zinc aluminate (Cmcm, #63) by PBEsol -> incompressibility 215 GPa [measured: ZnAl2O4 (spinel, Fd-3m): bulk modulus 207 GPa (298 K, isothermal, second-order Birch-Murnaghan fit, high-pressure X-ray diffraction)]
BeZnGe2As4 (I-4, #82) by HISS -> incompressibility 79 GPa
Mo3Te5Se (R3, #146) by rVV10 -> incompressibility 40 GPa
SrCa2S3 (P-3m1, #164) by PBEsol -> incompressibility 59 GPa
CdSiPAs (I212121, #24) by PET-OMAD-S (machine-learned potential) -> incompressibility 72 GPa
Nb4AuAlC2 (P-6m2, #187) by PET-MAD-S 1.6 (machine-learned potential) -> incompressibility 180 GPa
ordered BaScAs0.5P0.5 (Imma, #74) by PBEsol -> incompressibility 25 GPa
MgGa2S3Te (P1, #1) by PET-OMat-S (machine-learned potential) -> incompressibility 35 GPa
Ag2Au2TeSe (Cmm2) by MACE-MPA-0+D3(BJ) (machine-learned potential) -> incompressibility 35 GPa
ordered In0.25Ga0.75P0.75Sb0.25 (P3m1, #156) by LDA -> incompressibility 71 GPa
PdPtGe2 (Pmn21, #31) by PET-MAD-S 1.6 (machine-learned potential) -> incompressibility 130 GPa
PdPtAu2Cu2In2 (C222, #21) by PET-MAD-S 1.6 (machine-learned potential) -> incompressibility 128 GPa
SrNb2Si2C (P4/mmm, #123) by MACE-MPA-0 (machine-learned potential) -> incompressibility 119 GPa
LaNbS4 (C2/c, #15) by PBEsol -> incompressibility 73 GPa
Mo2Ru4RhAl (R-3m, #166) by PBEsol -> incompressibility 275 GPa
ordered Ga0.5Al0.5P0.75Sb0.25 (Amm2, #38) by GFN1-xTB (tight binding) -> incompressibility 69 GPa